MgTi₂Se₃ in P6₃/mmc, No. 194 was studied in DFT-r2SCAN, where its mass per unit volume equals 5.06 g/cm3, its decomposition energy (negative if stable) equals 93 meV atom⁻¹, its energy of cohesion equals 4.36 eV/atom and its DOS at the Fermi level equals 0.57 per eV per atom.

MgSnSb2 in I-42d was studied in DFT-HSE06, where its calculated direct band gap equals 1.02 eV and its calculated electronic band gap E_g with SOC included equals 0.81 eV.

Within r²SCAN+rVV10, RbLiAg2Cl4 in I222 is found to have a net magnetization of 0.00 μ_B/atom.

Within r²SCAN+rVV10, ScMo2Co3Ge3 in Imm2 is found to have a net magnetization of 0.00 μ_B/atom.

CuFe₂Cl₆ in Cc, No. 9 was studied in r²SCAN+U+rVV10, where its bulk modulus B_0 equals 14 GPa.

Within DFT-HSE06, AgFe4F14 in Pnnm is found to have a mean AM spin splitting at the HSE06 level of 0.127 eV.

Within r²SCAN+rVV10, AuInMoS₄ in Pc, No. 7 is found to have a mass per unit volume of 5.86 g/cm3, a decomposition energy (negative if stable) of 124 meV atom⁻¹ and an energy of cohesion of 4.13 eV/atom.

SrYAlTiO₆ in P2₁, No. 4 was studied in DFT-HSE06, where its calculated direct band gap equals 4.94 eV and its calculated electronic band gap E_g with SOC included equals 4.89 eV.

Within DFT-r2SCAN, CoPd5Te4 in I222 is found to have a max. atomic moment of 1.14 Bohr magnetons, a μ_0M of 0.06 T, a magnitude of the spin polarization at the Fermi level of 20 % and an energy advantage of parallel spin alignment over the best alternative arrangement of 27 meV per magnetic atom.

WP₂Se₇ in P1, No. 1 was studied in r²SCAN+rVV10, where its mean atomic volume equals 26.6 Å^3/atom.

Ga₅RuO₄ in C2/m, No. 12 was studied in DFT-r2SCAN, where its mass per unit volume equals 7.13 g/cm3, its decomposition energy (negative if stable) equals 81 meV atom⁻¹, its energy of cohesion equals 4.64 eV/atom and its DOS at the Fermi level equals 0.07 per eV per atom.

barium tetraborate in Pmn2₁, No. 31 was studied in diffusion Monte Carlo on cohesion (with LDA's fixed nodes), where its atomisation energy per atom calculated with diffusion QMC equals 6.62 eV/atom.

AgSi₂As₃ in Cc, No. 9 (treated as non-magnetic) was studied in r²SCAN+rVV10, where its ΔE_f equals -0.01 eV/atom.

Within r²SCAN+rVV10, Sr₂VO₄F in P1̄, No. 2 is found to have a net magnetization of 0.00 μ_B/atom.

Within r²SCAN+U, Cu₂Si₂O₇ in R3, No. 146 is found to have a mass per unit volume of 3.14 g/cm3 and a decomposition energy (negative if stable) of 182 meV atom⁻¹.

Within DFT-r2SCAN, ZrGaSi₂ in Pmma, No. 51 is found to have a mass per unit volume of 4.99 g/cm3, a decomposition energy (negative if stable) of 68 meV atom⁻¹, an energy of cohesion of 4.90 eV/atom and a DOS at the Fermi level of 0.34 per eV per atom.

magnesium carbodiimide in C2/m, No. 12 was studied in r²SCAN+rVV10, where its mean atomic volume equals 11.4 Å^3/atom.

Within DFT-r2SCAN, ZrWO₂N₂ in P2₁, No. 4 is found to have a mean atomic volume of 10.9 Å^3/atom.

CuCrTiO₄ in P2/m, No. 10 was studied in r²SCAN+U, where its mean atomic volume equals 12.5 Å^3/atom.

Within DFT-r2SCAN, La₃Ni₂₆ in P3̄m1, No. 164 (remark: the magnetic order is undecided) is found to have a net magnetization of 0.45 μ_B/atom.

Within r²SCAN+rVV10, LaMgAsS4 in C2 is found to have a mass per unit volume of 4.02 g/cm3 and an energy of cohesion of 4.49 eV/atom.

Within the RPA on a reaction (on r²SCAN's orbitals), titanium monoarsenide in P6₃/mmc, No. 194 (reaction: uptake_H2) is found to have an energy released by reactive uptake of H₂ in the random-phase approximation of 0.23 eV per molecule.

Within r²SCAN+rVV10, Co2NbTe6 in P63/mcm is found to have a mass per unit volume of 6.47 g/cm3, a decomposition energy (negative if stable) of 160 meV atom⁻¹, an energy of cohesion of 3.68 eV/atom and a DOS at the Fermi level of 0.36 per eV per atom.

GdPaO₄ in R3̄m, No. 166 was studied in DFT-r2SCAN, where its bulk modulus B_0 equals 199 GPa.

bismuth uranate in Pca2₁, No. 29 was studied in DFT-r2SCAN, where its net magnetization equals 0.00 μ_B/atom.

The (210) surface of PtHg in P4/mmm was studied in DFT-r2SCAN, where its E_vac − E_F equals 4.63 eV.

Within DFT-r2SCAN, Li₃Te₂ in C2/m, No. 12 is found to have a ΔE_f of -1.01 eV/atom.

Within DFT-r2SCAN, WReFeB6 in Pnma (remark: the magnetic order is undecided) is found to have a max. atomic moment of 1.49 Bohr magnetons, a μ_0M of 0.00 T, a magnitude of the spin polarization at the Fermi level of 0.00 % and an energy advantage of parallel spin alignment over the best alternative arrangement of -1 meV per magnetic atom.

BiCuO₂F in P4mm, No. 99 was studied in DFT-r2SCAN, where its max. atomic moment equals 0.59 Bohr magnetons, its μ_0M equals 0.00 T and its energy advantage of parallel spin alignment over the best alternative arrangement equals -71 meV per magnetic atom.

Within DFT-r2SCAN, TcAl₂ in I4/mmm, No. 139 is found to have a max. atomic moment of 0.51 Bohr magnetons, a μ_0M of 0.22 T, a magnitude of the spin polarization at the Fermi level of 50 % and an energy advantage of parallel spin alignment over the best alternative arrangement of 4 meV per magnetic atom.

Within r²SCAN+rVV10, Y₂Te₂S in Cmcm, No. 63 is found to have a net magnetization of 0.00 μ_B/atom.

Within DFT-r2SCAN, MnSc₂N₃ in C2/m, No. 12 is found to have a calculated bandgap of 0.84 eV.